## zincblende Ge0.5Si0.5, substitutional Gd on the Ge site
DFT-HSE06 results
d_NN(Gd–Si) at q = +1: 2.72 Å
magnitude of the Gd displacement from its lattice site for defect charge +1: 1.16 Å
d_NN(Gd–Si) at q = 0: 2.72 Å
magnitude of the Gd displacement from its lattice site for defect charge 0: 1.11 Å
d_NN(Gd–Si) at q = -1: 2.74 Å
magnitude of the Gd displacement from its lattice site for defect charge -1: 1.09 Å